Calculated properties

TASK on r²SCAN+rVV10 geometries run on iron-doped 2H-WSe₂ (P63/mmc) at a doping level of 6.7×10²⁰ atoms/cm³ (4.17% W-site substitution), bulk layered crystal, periodic array of neutral dopants, at the undoped r2SCAN+rVV10 lattice, site symmetry -6m2, no spin-orbit coupling (remark: not checked against measurements; another form is close in energy, and other methods may prefer it; the valence band edge is ill-defined) finished: dopant-induced shift ΔE of the lowest-lying sublevel of the majority-spin valence-band edge = -0.158 eV, spectral weight of the lowest level of the split valence band edge (majority spin) = 72 %, shift due to doping of the second-lowest majority-spin level arising from the splitting of the valence band maximum (VBM) = 0.743 eV, majority-spin spectral weight of the second-lowest VBM sublevel = 24 %
PBEsol on rescaled r²SCAN geometries run on niobium trialuminide (NbAl₃) in I4/mmm, interstitial phosphorus, under 1 bar of P2, if no compound forms (remark: not checked against measurements) finished: base-10 logarithm of the solid solubility of phosphorus at 100 °C in atoms per matrix atom = -41.8, base-10 logarithm of the solid solubility of phosphorus at 400 °C in atoms per matrix atom = -25.2, base-10 logarithm of the solid solubility of phosphorus at 800 °C in atoms per matrix atom = -17.4
r²SCAN+rVV10 run on a free-standing (010) film of 6 cation layers cut from polar orthorhombic (Pca21) ZrO2, polar axis c, 2×1 cell, bare, doped with 2 N for O and 1 O vacancy per 54 Å² cell, dopants in the second cation layer (remark: not checked against measurements; the doped film is only metastable) finished: average cation coordination of N = 4, ⟨d_bond⟩ of N = 2.155 Å, average atoms-in-molecules (AIM) charge on nitrogen = -1.71 e, separation of the closest N–V_O pair = 2.95 Å, minimum distance between nitrogen atoms = 3.17 Å, shortest distance from O vacancy to N = 4.53 Å
r²SCAN on HSE06 geometries run on 2H-aluminium nitride, silicon-for-aluminum substitution paired with a zirconium-for-aluminum substitution, charge 0, spin 1, about C1 symmetry, nucleus: Zr with 5 N at 2.12 to 2.67 Å, part of the defect and with the most spin (remark: hardly checked against measurements for such a metal; the orbital term is left out, and may be large; the isotropic part lacks core polarization; in a test radical the isotropic part was over 25% off the all-electron value) finished: Zr-91 spin-dipolar hyperfine constant A_dip (A∥ = A_iso + 2A_dip) = -5.49 MHz
rev-vdW-DF2 run on H in-diffusion saddle point at the (100)-oriented Rh surface, the most weakly bound atom of an adsorbed layer of 10.4 H atoms/nm² (6 per cell), with the others left on the surface, between its most stable site up to 2.15 Å deep and that 2.15 to 4.3 Å deep (remark: the saddle leads to a state with another adatom moved) finished: H local-mode frequency, lower of two normal to the migration path, host frozen = 1531 1/cm, ν_⊥(H) (higher of two modes perpendicular to the path, fixed host) = 1591 1/cm
r²SCAN run on A-lanthanum sesquioxide, germanium-for-lanthanum substitution, net spin 0 μB at charge -1 and 1 μB at charge -2 (remark: one charge is never the lowest (negative U); one vibration describes it poorly; the host also self-traps holes; such barriers missed their lab check, and real ones can be far lower) finished: classical hole capture barrier at charge -2 from the configuration coordinate diagram = 1.97 eV
ωB97M-V//r²SCAN+rVV10 run on NiF2(110), reaction Ni* + 2 F* + 2 CH3OH(g) → Ni vacancy + Ni(OCH3)2(g) + 2 HF(g) at a top Ni atom (originally bonded to 5 F), 1.20 nm² cell (remark: r2SCAN+rVV10 missed its lab check on which materials etch) finished: overall reaction energy per removed atom = 6.12 eV
HSE06 on r²SCAN+rVV10 geometries run on α-In₂Se₃-type monolayer of AlGaS₂Se with S-Al-Se-Ga-S stacking from the bottom, the polar form is the one with its fourfold metal below, in the reversed form with its fourfold metal above, on the polar form's lattice (remark: not checked against measurements) finished: total energy referenced to the polar state = -385.90 meV per 5-atom cell, voltage of the top-side vacuum with respect to the bottom-side vacuum = 1.900 V